Calculated properties

AM05 predicts that triclinic Tc₂PdPtO₈ in P1̄, No. 2 (remark: doubtful: it includes the strain energy of another functional's geometry) has an E_mix (ref. TcPdO₄ and TcPtO₄, both P21/c) of -2.597 meV per atom.